First-principles data

According to Quantum ESPRESSO (PBE), a 20-micrometre-thick layer of 4H BP containing 3 × 10¹⁵ dopant atoms per cubic centimetre (remark: an upper limit) has a log10 of the tunneling current density at breakdown of -20 A/cm². According to VASP (PBE), a 10-µm-thick layer of hexagonal (2H) carbon with a dopant density of 1 × 10^16 cm^-3 (remark: an upper limit) has a log10 of the tunneling current density at breakdown of -20 A/cm².